Calculated properties

Compound  System  Functional  Remark  Result
In-Ga-O in the amorphous phase (In:Ga at. ratio 3:1)  In atom (bonded to 5 O and 1 H; to 5 O without the defect; 1.97 Å from the defect) at interstitial H (charge -1; as H on metal; nearest metals In at 1.9 Å, In at 2.0 Å, Ga at 3.0 Å, In at 3.1 Å and In at 3.4 Å)  DFT (r2SCAN)  not checked against measurements; a learned potential made the glass; usually not the lowest form at this charge; includes a lasting rearrangement of the glass; without the cell's charged background, about 0.2 eV higher per unit of positive charge; with the core hole its sign may differ  In 1s XPS binding energy shift (initial-state approximation) referenced to the mean of all In sites in the defect-free film 0.26 eV; initial-state ΔBE(In 1s) vs. the same atom without the defect 0.32 eV
gas-phase dissociation AlH3(py) → AlH3 + pyridine  py: pyridine  PBE0-D3(BJ)//ωB97X-D3(BJ)  not checked against measurements  ΔE_diss(0 K) 1.29 eV
Si0.5Ge0.5(100), with OH on each dimer's Si and H on its Ge, on alternate sides of the row  band of the Si-O stretch of OH bonded to Si (mixed with the bend of OH bonded to Si; motion of the slab's own bonds; the lower in wavenumber of 2 such; 4 modes per cell), simulation cell of 1.2 nm²  DFT (PBEsol)  one random arrangement of the alloy  mean length of the bonds involved in the stretch 1.671 Å
sinoite (disilicon dinitride oxide)  zinc at the silicon position, μ_tot(q = +1) = 3 μB, μ_tot(q = 0) = 2 μB, q = 0 in a metastable atomic configuration  r2SCAN + one-dimensional multiphonon theory with HSE06 coupling  the spin is unsure; from an extrapolated curve; near or past the s-wave limit, so it only shows fast capture; such values missed their lab check badly, and real capture can be far faster  direct MPE hole capture cross section at 300 K (initial charge 0) 5.8e-16 cm²
isolated K atom dissolved in a-SiOₓ of composition x = 1.5  q = +1 e, Fermi level in mid-gap, arithmetic mean over the global-minimum sites of the cells  PBEsol on r2SCAN geometries  not checked against measurements; the glass is a bond-switching model  solution energy relative to bulk K -1.48 eV; solution energy with a gas-phase K atom as reference -2.40 eV
a-Si3N4 with 4.3 NH2/nm² and 4.3 NH/nm²  reaction C2H3O2* + H2O → AcOH + OH* at a full inhibitor layer of acetic acid (bound by AcOH + NH2* → C2H3O2* + NH3; 4.3 per nm²), supercell area of 1.16 nm²  optB88-vdW//r2SCAN+rVV10  r2SCAN+rVV10 missed its lab check on layers' densities and losses; its edge-sharing tetrahedra may be unusually reactive; one patch of a glass that a learned potential made; the slab has a lower form  E(adsorbed products) − E(separated reactants) -0.90 eV; ΔE, separated reactants → separated products 0.02 eV; reaction energy for desorption of the gaseous product 0.93 eV
AbBcA BaCcB → AbBcA CbAaC sliding pathway of bilayer α-In2Se3 with its four-coordinate sides on the outside  out-of-plane pressure of 1 GPa, stacking labeled bottom to top, anions in uppercase  DFT-LDA  the same calculation in r2SCAN+rVV10 missed its lab check; a layer's own planes slip at some shifts, so it may keep its form only by symmetry  domain wall (DW) width (shear type, Frenkel-Kontorova estimate) 2.50 nm
(20-23)[1-210] symmetric tilt grain boundary in AlB2-type TiB2  -  DFT (r2SCAN)  not checked against measurements; the cut leaves faces that lie above the crystal's plain ones  ideal work of separation 4.96 J m-2